{"compound": "CsFe2O18P6", "space_group": "C2/m, monoclinic", "method": "r²SCAN+U", "volume [Å³ per atom]": 14.6}
{"compound": "Hg2I6PaTl2", "space_group": "C2/m, monoclinic", "method": "r²SCAN+rVV10", "sizes of spin moments (with spin-orbit coupling, Pa) [μB]": 0.96}
{"compound": "MnPt2Ta", "space_group": "P4/mmm, tetragonal", "method": "r2SCAN", "interband ε2 (3 eV)": 22, "interband ε2 (5 eV)": 9.5}
{"compound": "Pt2SrY", "space_group": "P4/mmm, tetragonal", "method": "r2SCAN", "interband ε2 (3 eV)": 8.7, "interband ε2 (5 eV)": 6.6}
{"compound": "CuF8Li2Rh", "space_group": "Cmmm, orthorhombic", "method": "r²SCAN+U", "mean Bader charge (Li) [e]": 0.93, "mean Bader charge (Cu) [e]": 1.45, "mean Bader charge (Rh) [e]": 2.03, "mean Bader charge (F) [e]": -0.67}
{"compound": "GdHgKTe3", "space_group": "Cmcm, orthorhombic", "method": "r²SCAN+rVV10", "distance to the next valence band of its spin [eV]": 0.10}
{"compound": "As2CaRu2", "space_group": "I4/mmm, tetragonal", "method": "r2SCAN", "plasma frequency [eV]": 3.84, "rms Fermi velocity [×10⁵ m/s]": 6.17, "resistivity times mean free path [×10⁻¹⁶ Ω m²]": 20.9, "lowest plasma frequency [eV]": 3.43, "highest plasma frequency [eV]": 4.54, "resistivity times mean free path along best axis [×10⁻¹⁶ Ω m²]": 15.5}
{"compound": "GaIn2Mg5", "space_group": "I4/mmm, tetragonal", "method": "r2SCAN", "unscreened plasma energy of free electrons [eV]": 7.53, "least unscreened plasma energy over polarisations [eV]": 6.85, "lowest plasmon [eV]": 11.79, "plasmonic quality −ε1/ε2 at 633 nm": 1.5, "sunlight absorbed by an opaque piece [%]": 16, "daylight through a 10 nm film [%]": 15}